compound  symmetry  method  result
H3ISi  P21/c  r2SCAN+rVV10  energy above the hull (EAH) 0.0 meV per atom; crystal binding energy relative to isolated atoms 2.78 eV/atom; density 2.77 g/cc; DFT+SOC formation energy -0.119 eV/atom
In11Mg9Ni4  Cmmm  r²SCAN  Vzz(Ni) -0.55 ×10²¹ V/m²; ηQ(Ni) 0.76; unsigned quadrupole coupling constant (QCC) of Ni 2.15 MHz; highest Ni NQR frequency 1.17 MHz